amorphous Si₃N₄ surface with 4.3 NH₂ nm⁻² and 4.3 NH nm⁻², reaction Mo(CO)6 → MoC6O6(NH2)* (in which the surface's Si-N bond parts, with what it took from the surface in brackets) at a full inhibitor layer of 2,2,6,6-tetramethyl-3,5-heptanedione (enol) (bound by Hthd + NH2* → C11H19O2* + NH3; 1.7 per nm²), at a gas pressure of 10 Pa, in a 1.16 nm² simulation cell | transition-state theory on HSE06-D3(BJ)//r²SCAN+rVV10 (remark: not checked against measurements; from a constrained structure, not a true saddle; its edge-sharing tetrahedra may be unusually reactive; one patch of a glass that a learned potential made; the final products' energy is unknown; the slab has a lower form; with estimated vibrations) | log10 of the net rate per site in s⁻¹ at 150 °C, for this reaction in the absence of competing ones: -51.4 | log10 of the net rate per site in s⁻¹ at 250 °C, for this reaction in the absence of competing ones: -41.7 | log10 of the net rate per site in s⁻¹ at 350 °C, for this reaction in the absence of competing ones: -35.0
gas-phase dissociative ionization e⁻ + Mo(NMe2) → Mo⁺ + NMe2 + 2 e⁻ | CCSD(T)//ωB97X-D3(BJ) (remark: not checked against measurements) | thermochemical threshold at 0 K: 9.32 eV
gas-phase release of a singly charged chlorine cation from HfCl₃(O₂CH)⁺ to form HfCl₂(O₂CH) | ωB97M-V//ωB97X-D3(BJ) (remark: not checked against measurements) | energy change on dissociation at 0 K: 7.56 eV
In_Al defect 4.2 Å beneath the Al/Ni-terminated (110) surface of NiAl | rev-vdW-DF2 | In z-coordinate relative to the top atoms of the clean slab (positive towards vacuum): -4.13 Å | distance of In from the ideal lattice position: 0.03 Å | nearest-neighbor In–Ni distance: 2.59 Å | nearest-neighbor In–Al distance: 2.90 Å | In Bader charge: 0.15 e | Δr_max (host atoms): 0.15 Å
CH3CHCH adsorbed on Al/Sc-terminated Al3Sc(111) | RPBE//rev-vdW-DF2 (remark: the same calculation in rev-vdW-DF2 missed its lab check) | formation energy w.r.t. CH₄(g) + H₂(g): 3.35 eV
polar orthorhombic (Pca21) HfO2, (101) film at -3% biaxial strain | r²SCAN+rVV10 (remark: not checked against measurements) | lattice constant a: 5.231 Å | b lattice parameter: 4.868 Å | lattice parameter c: 5.034 Å
gaseous GaH3(thf), name: trihydrido(tetrahydrofuran)gallium | binary-encounter-Bethe (BEB) theory on Hartree-Fock orbitals with an ωB97M-V threshold (remark: not checked against measurements) | total cross section for ionization by electron impact at 70 eV: 15.1 Å² | total cross section for ionization by electron impact at 100 eV: 14.8 Å² | total cross section for ionization by electron impact at 200 eV: 12.0 Å² | total cross section for ionization by electron impact at 500 eV: 7.32 Å² | total cross section for ionization by electron impact at 1000 eV: 4.54 Å²
gaseous FeCp(SiH3)(CO)⁺, doublet, rearranged, cation of: carbonyl(cyclopentadienyl)(silyl)iron | ωB97X-D3(BJ) (remark: a ground state's spin is unsure) | d_min(Fe–C): 1.832 Å | Fe–Si separation: 2.143 Å
H adsorbed on clean Pd(111), coverage 15.3 nm⁻², removal of one surface atom as Pd(g), A = 0.79 nm² per surface cell | rev-vdW-DF2//r²SCAN+rVV10 (remark: not checked against measurements; an upper bound; its electronic state is in doubt; r2SCAN+rVV10's magnetism here may be an artefact) | E_removal (easiest site found, any ligands from the surface): 5.16 eV
methylated amorphous SiO2 (a model of SiOCH), with 2.8 Si-CH3 and 1.4 OH per nm², reaction O-H* + Ru(dmpd)2 → O-Ru(dmpd)* + Hdmpd (Ru(dmpd)2 = bis(2,4-dimethylpentadienyl)ruthenium) at a full inhibitor layer of bis(dimethylamino)dimethylsilane (bound by SiMe2(NMe2)2 + H* → SiC4H12N* + C2H7N; 0.7 per nm²), 1.45 nm² cell | r²SCAN+rVV10 (remark: not checked against measurements; a higher saddle may lie on the way; from a constrained structure, not a true saddle; one patch of a glass that a learned potential made; the slab may have a lower form; the true top may be higher) | TS energy relative to separated reactants: 2.14 eV | activation barrier from the adsorbed state: 2.87 eV | ETS(inhibited) − ETS(uninhibited), each at its best site: 1.71 eV
tetragonal O₃PbTi, point defect Nᵢ | DD-RSH-CAM (remark: a lower state may be missing; this method missed its lab check) | ε(0/-) − Ev: 2.00 eV | Ec − ε(0/-): 1.88 eV | ε(-/3-) − Ev: 2.76 eV | Ec − ε(-/3-): 1.12 eV
Si₀.₅Ge₀.₅(100)-(2×1) at 1 ML H coverage (one H on each dimer atom), band of the bend of GeH bonded to three Si (2 modes per cell) at the reacting site after the step Si-H* + MoO2Cl2 → Si-MoO2Cl* + HCl, A_cell = 1.2 nm² | r²SCAN+rVV10 (remark: not checked against measurements; this method's intensities are noisy on Si and Ge, and weak ones by twofold or more; one random arrangement of the alloy; the product may have lower forms) | surface-normal component of the infrared intensity per cell: 0.1 km/mol